cesium lithium zinc telluride CsLiZnTe2 in I-4m2, tetragonal by DD-RSH-CAM → calculated minimum direct band gap 2.964 eV
Ga7InSe5Te3 in P3m1, trigonal, +1.5% isotropic strain within the (0001) plane by r2SCAN+D3(BJ) → strain energy per atom 3.552 meV atom⁻¹, mean biaxial stress (tension positive) 1.452 GPa
Ir-In compound IrIn2 in Fm-3m, cubic, fixed IrPb2 cell by MACE-MPA-0 (machine-learned potential) → polycrystalline shear modulus in the Voigt-Reuss-Hill approximation 15.10 GPa, VRH-averaged elastic modulus E 39.94 GPa, elastic stiffness coefficient c11 58.22 GPa, elastic stiffness coefficient c12 27.13 GPa, elastic stiffness coefficient c44 14.81 GPa, ν (Hill average) 0.323
RuRh3Co2 in P3m1 by PET-OMat-S (machine-learned potential) → volume 13.1 Å3/atom
Al7As2Sb5 in R3m, rhombohedral by MACE-MPA-0 (machine-learned potential) → volume 27.9 Å3/atom
21R-CSi, at 8 GPa by DFT-PBEsol → calculated minimum direct band gap 2.834 eV; vs expt.: CSi (3C, F-43m) at ambient pressure: smallest direct gap 6.0 eV (298 K)
IrPtCo6Si4 in Pm, -1% biaxial strain in the (001) plane by DFT-PBEsol → total magnetic moment per atom 0.18 μB per atom
CaSn2S3 in P-3m1 by DFT-HSE06 → elastic stiffness coefficient c33 94.34 GPa, elastic stiffness coefficient c44 46.32 GPa, ν (Hill average) 0.259, polycrystalline longitudinal sound velocity 4.976 km s⁻¹, polycrystalline transverse sound velocity 2.838 km s⁻¹, Debye characteristic temperature from elastic data 323.5 K
C38H52N2S2 in P-1, triclinic by r2SCAN+D3(BJ) (remark: doubtful: the cell isn't fully relaxed) → formation energy from the elements -0.14 eV per atom
GeLu2O2 in I4/mmm, tetragonal by BEEF-vdW → calculated energy gap 0.00 eV
S2Sc3Se2 in C2/m, monoclinic, +2% axial strain in the [010] direction by PET-OMat-S (machine-learned potential) → volume 22.7 Å3/atom
CrZn in Pm-3m by DFT-r2SCAN → total magnetic moment per atom 0.00 μB per atom
Cd2SnS3 in P-3m1 by DFT-PBEsol → formation energy from the elements -0.51 eV per atom
CaGdPTe in R3m by DFT-r2SCAN → lowest Γ-point phonon frequency excluding acoustic modes (imaginary reported as negative) 95.03 cm-1
AsGeSe in Pnna, orthorhombic, +3% axial strain in the [100] direction by rev-vdW-DF2 → strain energy per atom 3.048 meV atom⁻¹, σ_uniaxial (tensile > 0) 1.332 GPa
AlB2N3 in Cm, monoclinic by HSE06@PBE → calculated minimum direct band gap 4.333 eV
Mo4GaSiC2 in P-6m2 by PET-MAD-S 1.6 (machine-learned potential) → K0 190 GPa
Ba-Mg-In compound BaMgIn3 in I-4m2, tetragonal, +1.5% axial strain in the [100] direction by BEEF-vdW → D(E) averaged from about 0.2 eV below to about 0.2 eV above EF 0.355 states/eV per atom, strain energy per atom 1.047 meV atom⁻¹, σ_uniaxial (tensile > 0) 0.685 GPa
Ti-Ag-Al compound TiAg6Al5 in Cmmm, orthorhombic, +0.5% isotropic strain within the (001) plane by EAM (force field) → strain energy per atom 0.222 meV atom⁻¹, mean biaxial stress (tension positive) 0.418 GPa
Cs2O8Se2Sr in R-3m, rhombohedral by DFT-PBEsol → volume 17.6 Å3/atom
C2H7N3O2 in P-1, triclinic, at 1 GPa by rVV10 (remark: without LO-TO splitting) → highest Γ-point phonon frequency 3174 cm-1
barium cadmium antimonide Ba2CdSb2 in Cmc2_1, orthorhombic by DFT (LDA) → calculated energy gap 0.40 eV
Rb2AgNbO4 in I-42m by vdW-DF2 → average electron effective mass 0.60 m₀
Co-Au-Sn compound Co9AuSn2 in P-3m1, trigonal by DFT (LDA) → calculated energy gap 0.00 eV